[r2SCAN+rVV10] Gd2NBr2 (space group R-3m, #166): formation energy from the elements = -1.90 eV atom⁻¹
[r2SCAN+U+rVV10] inverse trirutile WCr2O6 (space group P42/mnm, #136): formation energy from the elements = -2.33 eV atom⁻¹
[DFT-PBE] Al2La6As7 (space group R-3, #148): formation energy from the elements = -1.29 eV atom⁻¹
[DFT-r2SCAN] PuGd2O6 (space group Immm, #71): formation energy from the elements = -3.31 eV atom⁻¹
[r2SCANh] La2O3 (space group R-3c, #167): formation energy from the elements = -3.66 eV atom⁻¹; vs lab value: La2O3 (P-3m1): formation enthalpy = -1795 kJ/mol, or -3.7207 eV/atom
[r2SCAN+rVV10] ZrOS (space group P3m1): formation energy from the elements = -2.62 eV atom⁻¹
[DFT-r2SCAN] Mo3S4 (space group R-3): formation energy from the elements = -0.79 eV atom⁻¹
[r2SCANh] Cs2(PF6)I (space group P312): formation energy from the elements = -2.80 eV atom⁻¹
[DFT-r2SCAN] Rh4Si5 (space group P21/m, #11): formation energy from the elements = -0.76 eV atom⁻¹
[DFT-PBE] V2OSe2 (space group I4/mmm, #139): formation energy from the elements = -1.24 eV atom⁻¹
[DFT-r2SCAN] VAlLa2O6 (space group P21/c, #14): formation energy from the elements = -3.44 eV atom⁻¹
[DFT-r2SCAN] PtYb (space group Pnma, #62): formation energy from the elements = -1.19 eV atom⁻¹
[DFT-r2SCAN] Rb2KInF6 (space group P42/mmc): formation energy from the elements = -2.90 eV atom⁻¹
[r2SCAN+rVV10] Tl6SBr4 (space group P4/mnc): formation energy from the elements = -0.82 eV atom⁻¹; vs lab value: formation enthalpy = -791.3 kJ/mol (298 K, EMF)
[DFT-r2SCAN] GdCr2GaGe (space group I4mm): formation energy from the elements = -0.42 eV atom⁻¹
[r2SCAN+rVV10] SiAsH (space group R3c, #161): formation energy from the elements = 0.02 eV atom⁻¹
[r2SCANh] BiTh2ON (space group Cccm): formation energy from the elements = -2.43 eV atom⁻¹
[DFT-r2SCAN] MnCo3Bi4O12 (space group P1, #1): formation energy from the elements = -1.34 eV atom⁻¹
[DFT-r2SCAN] Pt5YbRb (space group P4/mmm, #123): formation energy from the elements = -0.38 eV atom⁻¹
[r2SCAN+U] KCuVF7 (space group C2/c): formation energy from the elements = -2.73 eV atom⁻¹
[DFT-r2SCAN] AlCdLu (space group P-3m1, #164): formation energy from the elements = -0.35 eV atom⁻¹
[r2SCAN+rVV10] Sr2NBr (space group P-3m1, #164): formation energy from the elements = -1.52 eV atom⁻¹
[DFT-r2SCAN] BeMgTe2 (space group Pna21, #33): formation energy from the elements = -0.73 eV atom⁻¹
[DFT-PBEsol] IrTaBa2Se6 (space group P-3m1, #164): formation energy from the elements = -1.16 eV atom⁻¹